Calculated properties

Compound & System & Method & Remark & Result \\
\hline
adsorbate-free GaN(10$\bar{1}$0) & ordered monolayer of the thiol C12H26S (R-SH → RS* + H*, R = dodecyl, H* on a surface anion) & BEEF-vdW on rev-vdW-DF2 geometries & this kind of calculation missed its lab check & optimal packing density among 2.43, 3.04 and 4.06 (lowest energy per molecule) 2.43 molecules/nm² \\
clean Cu(111) & ordered monolayer of the carboxylic acid C3H6O2 (R-COOH → RCOO* + ½ H2, R = ethyl) & rev-vdW-DF2 & this kind of calculation missed its lab check & optimal packing density among 3.64, 4.55 and 5.21 (lowest energy per molecule) 4.55 molecules/nm² \\
bare (0001) surface of α-Al$_{2}$O$_{3}$ & ordered monolayer of the carboxylic acid C13H10O2 (R-COOH → RCOO* + H*, R = biphenyl-4-yl, H* on a surface anion) & r2SCAN+rVV10 on rev-vdW-DF2 geometries & this kind of calculation missed its lab check & optimal packing density among 2.56, 3.41 and 5.11 (lowest energy per molecule) 3.41 molecules/nm² \\
α-quartz SiO2(0001) with 9.7 geminal silanols per nm² & ordered monolayer of the silanetriol C6H7F9O3Si (O-H* + R-Si(OH)3 → O-Si(OH)2R* + H2O, R = 1H,1H,2H,2H-perfluorohexyl) & r2SCAN+rVV10 on rev-vdW-DF2 geometries & this kind of calculation missed its lab check; the silanes aren't cross-linked & grafting density that minimizes the energy per molecule (candidates 2.44 and 3.25) 2.44 molecules/nm² \\
clean Ru(0001) & ordered monolayer of the phosphonic acid C4H11O3P (R-PO(OH)2 → RPO3H* + ½ H2, R = butyl) & rev-vdW-DF2 & this kind of calculation missed its lab check & optimal packing density among 3.17, 3.97 and 4.54 (lowest energy per molecule) 4.54 molecules/nm² \\
bare rutile SnO2(110) & ordered monolayer of the thiol C4H10S (R-SH → RS* + H*, R = butyl, H* on a surface anion) & r2SCAN+rVV10 on rev-vdW-DF2 geometries & this kind of calculation missed its lab check; sensitive to the slab's thickness; at one density or more, the slab's gap closes, so charge may pass between its sides & optimal packing density among 2.33, 3.11 and 4.66 (lowest energy per molecule) 2.33 molecules/nm² \\
clean monoclinic HfO$_{2}$(001) & ordered monolayer of the sulfonic acid C18H38O3S (R-SO3H → RSO3* + H*, R = octadecyl, H* on a surface anion) & rev-vdW-DF2 & this kind of calculation missed its lab check; at one density or more, includes a rearrangement of the surface & grafting density that minimizes the energy per molecule (candidates 2.53 and 3.79) 2.53 molecules/nm² \\
bare anatase TiO2(101) & ordered monolayer of the thiol C4H10S (R-SH → RS* + H*, R = butyl, H* on a surface anion) & rev-vdW-DF2 & this kind of calculation missed its lab check; at one density or more, protons moved, so the layer isn't quite the equation's product & optimal packing density among 2.58, 3.45 and 5.17 (lowest energy per molecule) 2.58 molecules/nm² \\
clean W(110) & ordered monolayer of the phosphonic acid C4H11O3P (R-PO(OH)2 → RPO3* + H2, R = butyl) & optB88-vdW on rev-vdW-DF2 geometries & this kind of calculation missed its lab check & optimal packing density among 3.54, 4.04 and 4.72 (lowest energy per molecule) 4.72 molecules/nm² \\
adsorbate-free Cu$_{2}$O(111) & ordered monolayer of the amine C4H11N (R-NH2 → RNH2*, R = butyl) & r2SCAN+rVV10 on rev-vdW-DF2 geometries & this kind of calculation missed its lab check; a non-stoichiometric surface may be more stable; at one density or more, not every molecule is bonded to the surface; at one density or more, includes a rearrangement of the surface & grafting density that minimizes the energy per molecule (candidates 3.23 and 4.84) 3.23 molecules/nm² \\
clean monoclinic WO$_{3}$(001) & ordered monolayer of the carboxylic acid C3H6O2 (R-COOH → RCOO* + H*, R = ethyl, H* on a surface anion) & optB88-vdW on rev-vdW-DF2 geometries & this kind of calculation missed its lab check; at one density or more, protons moved, so the layer isn't quite the equation's product & grafting density that minimizes the energy per molecule (candidates 1.84 and 3.69) 3.69 molecules/nm² \\
clean Mo(110) & ordered monolayer of the carboxylic acid C11H5F17O2 (R-COOH → RCOO* + ½ H2, R = 1H,1H,2H,2H-perfluorodecyl) & BEEF-vdW on rev-vdW-DF2 geometries & this kind of calculation missed its lab check; at one density or more, a carboxylate has bent over, and binds through its carbon too & optimal packing density among 2.38, 2.86 and 3.58 (lowest energy per molecule) 2.38 molecules/nm² \\
adsorbate-free TiN(100) & ordered monolayer of the phosphonic acid C10H6F17O3P (R-PO(OH)2 → RPO3H* + ½ H2, R = 1H,1H,2H,2H-perfluorodecyl) & rev-vdW-DF2 & this kind of calculation missed its lab check & optimal packing density among 2.8, 3.2 and 3.74 (lowest energy per molecule) 3.20 molecules/nm² \\
clean monoclinic ZrO$_{2}$($\bar{1}$11) & ordered monolayer of the sulfonic acid C12H26O3S (R-SO3H → RSO3* + H*, R = dodecyl, H* on a surface anion) & BEEF-vdW on rev-vdW-DF2 geometries & this kind of calculation missed its lab check & grafting density that minimizes the energy per molecule (candidates 2.25 and 4.51) 2.25 molecules/nm² \\
clean Co(0001) & ordered monolayer of the phosphonic acid C4H11O3P (R-PO(OH)2 → RPO3* + H2, R = butyl) & r2SCAN+rVV10 on rev-vdW-DF2 geometries & this kind of calculation missed its lab check & optimal packing density among 3.17, 3.81 and 4.76 (lowest energy per molecule) 4.76 molecules/nm² \\